DFT results

CsScTe2 (C2/c) | r2SCAN | electron effective mass m*: 1.71 mₑ
TlPO4 (I-4) | PBEsol | electron effective mass m*: 0.77 mₑ
LiHfRhSn (F-43m) | PBEsol | electron effective mass m*: 2.56 mₑ
InScGaY2N5 (Cm) | AK13 | electron effective mass m*: 0.48 mₑ
AgOP2Y2 (C2/m, no. 12) | HSE06 | electron effective mass m*: 0.28 mₑ
CdPb5Se6 (C2/m, no. 12) | HSE06 (remark: doubtful) | electron effective mass m*: 0.19 mₑ
Na2CdSnSe4 (I-4) | LDA | electron effective mass m*: 0.20 mₑ
Sr2AgAs (R-3m) | HSE06 | electron effective mass m*: 0.24 mₑ
MnNbO7Sc2 (Cm, no. 8) | r2SCAN (remark: doubtful) | electron effective mass m*: 6.27 mₑ
InAlGa2TeSe3 (Cm) | r2SCAN+D3(BJ) (remark: doubtful) | electron effective mass m*: 0.33 mₑ
Ba3F3N (P21/m, no. 11) | PBEsol | electron effective mass m*: 0.67 mₑ
ordered Mg0.5Zn0.5I (P63/mmc, no. 194) | PBEsol | electron effective mass m*: 0.46 mₑ
Cs2Sn2O3 (R-3m) | PBEsol | electron effective mass m*: 0.27 mₑ
SrBiSe3 (C2/m) | LDA | electron effective mass m*: 0.22 mₑ
AgCuGeS3SeSr (P1, no. 1) | MS0 | electron effective mass m*: 0.86 mₑ
Li4ZrS4 (I-42m) | r2SCAN | electron effective mass m*: 0.77 mₑ